- ordered CuSbSe0.25S0.75Te in Pm, #6: HSEsol (remark: doubtful: it includes the strain energy of another functional's geometry) CuSbSeTe–CuSbSTe mixing energy (R-3m endmembers as reference) 0.364 meV atom⁻¹
- ordered CuSbSe0.5S0.5Te in P2/m, #10: HSEsol (remark: doubtful: it includes the strain energy of another functional's geometry) CuSbSeTe–CuSbSTe mixing energy (R-3m endmembers as reference) 0.393 meV atom⁻¹